Simulation summary

## InTeS (P21/c)
r2SCAN+rVV10 results
bulk elastic modulus: 30 GPa

## SbAsS$_{3}$ (Pnma)
r2SCAN+rVV10 results
bulk elastic modulus: 27 GPa